Ba2Hf2O5Cl2 (I4/mmm, No. 139)
functional: optB86b-vdW
total magnetic moment per atom: 0.00 μB/atom

Sr4OsO6Cl (P4/mmm, No. 123)
functional: r²SCAN+rVV10
total magnetic moment per atom: 0.00 μB/atom

NiVF6 (P-1, No. 2)
functional: r²SCAN+U
total magnetic moment per atom: 0.00 μB/atom

Lu2Se3 (C2/m)
functional: optB86b-vdW
total magnetic moment per atom: 0.00 μB/atom

KIr2As2 (I4/mmm)
functional: r²SCAN
total magnetic moment per atom: 0.00 μB/atom

CrBe3 (P63/mmc)
functional: r²SCAN
total magnetic moment per atom: 0.00 μB/atom

LiYSn (Pnma, No. 62)
functional: GGA-PBE
total magnetic moment per atom: 0.00 μB/atom

(C2H6O)(Cl2) (Cm, No. 8)
functional: r²SCAN+D4
total magnetic moment per atom: 0.00 μB/atom

AcPt2Sn2 (P21/m, No. 11)
functional: r²SCAN
total magnetic moment per atom: 0.00 μB/atom

LiMnTe2 (Pna21, No. 33)
functional: r²SCAN
total magnetic moment per atom: 1.00 μB/atom

NaCaPd6Ge (R3m, No. 160)
functional: r²SCAN
total magnetic moment per atom: 0.00 μB/atom

AgTiF6 (P-1)
functional: GGA-PBE
total magnetic moment per atom: 0.00 μB/atom